{"compound": "Si (silicon)", "space_group": "Fd3̄m, No. 227", "system": "(111) cleavage through a layer of substitutional C on Si sites, 1.95 C atoms/nm² (1 per 4 primitive surface cells), charge-neutral supercell, cleaved between atomic layers 2.36 Å apart", "method": "DFT-r2SCAN", "remark": "on a k-mesh that may miss the band edges", "theoretical band-gap energy at an unrelaxed cleavage opening of 2.2 Å [eV]": 0.20}